Computed values

A B atom (in BH2; bonded to 2 H, and to 4 W of the surface) of the adsorbed product of the step BH3 → BH2* + H* on uncovered (110) face of tungsten (coverage 0.88 per nm²) was studied in RPBE ΔSCF on r2SCAN+rVV10 geometries (remark: its lab check passed, but had no case like this; the product may have lower forms), where its core-level B 1s binding energy (from the Fermi level, calibrated to one measured line) equals 188.63 eV.